Computed values

monoclinic PbSnSSe [P2/m]; GAM; shear modulus (Hill average) 25.95 GPa; Young's modulus (Hill average) 64.43 GPa; Poisson's ratio (Hill average) 0.241; longitudinal speed of sound in a polycrystal 3.531 km/s; transverse speed of sound in a polycrystal 2.062 km/s
K2SnHfTe3Se [Pm]; GGA-PBEsol; shear modulus (Hill average) 19.28 GPa; Young's modulus (Hill average) 47.93 GPa; highest zone-centre vibration of the computed cell 158.0 cm⁻¹; energy of mixing from K2SnHfSe4 and K2SnHfTe4 in the P2/m structure 8.464 meV/atom; Poisson's ratio (Hill average) 0.243; longitudinal speed of sound in a polycrystal 3.227 km/s